First-principles data

## LaPt₂Au₂ in Immm
HSE results
transverse acoustic velocity vT in polycrystalline form: 1.200 km s⁻¹
Debye temperature ΘD from the average sound velocity: 148.2 K

## Y4BS3 in Cmmm
HSE results
transverse acoustic velocity vT in polycrystalline form: 3.748 km s⁻¹
Debye temperature ΘD from the average sound velocity: 448.6 K